Simulation summary

## wurtzite aluminum nitride (space group P63mc), pair made of substitutional S on the N site and substitutional Ti on the Al site, charge +1, spin 1/2, about Cs symmetry, nucleus: Al with 3 N at 1.85 to 1.86 Å and 1 S at 2.21 Å, 3.79 Å from the atom with the most spin, mean of 2 alike
DD-PBE0 on HSE06 geometries results
²⁷Al quadrupolar coupling constant: 11.9 MHz
spin density integrated over the atom's Voronoi cell: 0.007 electrons

## alpha-alumina (space group R-3c), substitutional Ir on the Al site, charge +1, spin 1/2, about C3 symmetry, nucleus: Al with 6 O at 1.81 to 2.07 Å, 2.72 Å from the atom with the most spin
DD-PBE0 on HSE06 geometries results
²⁷Al quadrupolar coupling constant: 7.45 MHz
spin density integrated over the atom's Voronoi cell: 0.000 electrons